{"formula": "4H-SiC", "case": "C_Si-F_C pair, hk pair with h on the Si sublattice and k on the C sublattice, net magnetic moment 1 μB when the charge is 0 and 0 μB when it is -1", "xc": "HSE06", "remark": "from an extrapolated curve; such barriers missed their lab check, and real ones can be far lower", "classical hole capture barrier at charge -1 from the configuration coordinate diagram [eV]": 1.36}
{"formula": "amorphous In-Zn-O with In:Zn = 1:5", "case": "O atom (neighbours Zn at 1.96 Å (which has 4 O), Zn at 1.98 Å (4 O), Zn at 2.13 Å (4 O), In at 2.17 Å (5 O); 2.84 Å from the defect) at an O vacancy (charge 0; the missing O was bonded to 4 Zn; nearest metals Zn at 1.7 Å, Zn at 1.9 Å, Zn at 2.1 Å, Zn at 2.8 Å and Zn at 2.9 Å), broadening of 1 eV, energy axis shifted so the ZnO peak matches experiment", "xc": "r2SCAN with half a core hole", "remark": "not checked against measurements; a learned potential made the glass; it may ionize in a larger cell", "O K-edge XAS peak cross-section (1st of 5 peaks) [Mb]": 0.95, "cross section at the 2nd of 5 maxima in the O K-edge NEXAFS [Mb]": 1.05, "absolute height of the 3rd of 5 oxygen K-edge absorption peaks [Mb]": 1.09, "peak absorption cross section σ_peak at the oxygen K edge (4th peak out of 5) [Mb]": 0.55, "peak absorption cross section σ_peak at the oxygen K edge (5th peak out of 5) [Mb]": 0.46}